First-principles data

wurtzite gallium(III) nitride, complex formed by a vacancy on the gallium sublattice and a silicon dopant on a gallium site, charge 0, spin 1, about C1 symmetry, nucleus: Ga with 4 N at 1.93 to 1.95 Å, 1.93 Å from the atom with the most spin; r²SCAN on HSE06 geometries (remark: the ground state is unsure); quadrupole coupling eQVzz/h of ⁶⁹Ga 8.32 MHz; net spin on the atom (in its Voronoi cell) -0.003 electrons